{"formula": "amorphous In-Ga-Zn oxide (In:Ga:Zn = 3:2:1)", "case": "defect-free", "xc": "r²SCAN ΔSCF", "remark": "such values missed their lab check; a learned potential made the glass", "Δ⟨BE(O 1s) − BE(In 3d)⟩ vs crystalline In2O3, max over 8 quenched samples [eV]": 0.18, "sample-to-sample variation (1σ) of the shift in the average O 1s minus In 3d binding-energy separation for 8 quenched samples [eV]": 0.06, "ensemble-mean change over 8 quenched samples in the average O 1s minus Zn 2p binding-energy separation relative to crystalline ZnO [eV]": -0.34, "shift of the mean BE(O 1s) − BE(Zn 2p) versus crystalline ZnO, minimum over 8 quenched samples [eV]": -0.42, "Δ⟨BE(O 1s) − BE(Zn 2p)⟩ vs crystalline ZnO, max over 8 quenched samples [eV]": -0.25, "sample-to-sample variation (1σ) of the shift in the average O 1s minus Zn 2p binding-energy separation for 8 quenched samples [eV]": 0.06}